wurtzite GaN, Li interstitial defect, chemical potentials referenced to the elemental phases by HSE06 (remark: a lower state may be missing; not checked against measurements) -> formation energy with Fermi level in mid gap 0.29 eV, most stable charge with Fermi level in mid gap 1 e, formation energy with Fermi level at valence band top (charge +1) -1.32 eV
B2 C2 Lu1 (space group P4/mbm), r2SCAN-optimized geometry by PBEsol -> mean Fermi velocity 8.49 ×10⁵ m/s
Os₃(CO)₁₂ in the solid state, molecular crystal, sp. gr. P21/c, Z(primitive) = 4 by rev-vdW-DF2 -> density 3.610 g/cm³, lattice constant along the unique axis 14.680 Å, lowest optical phonon wavenumber at Γ 20 cm-1
pristine monoclinic HfO₂(001), etch step PF3(g) → F (on 2 Hf) + PF2 (on 1 Hf and 1 O) (PF3 breaking its P-F bond), cell area 1.06 nm² by r2SCAN+rVV10 (remark: not checked against measurements; the surface is metastable, as it has a lower form) -> adsorption energy before reaction (negative if bound) -0.87 eV, reaction energy (from the separated reactants to the product) -3.26 eV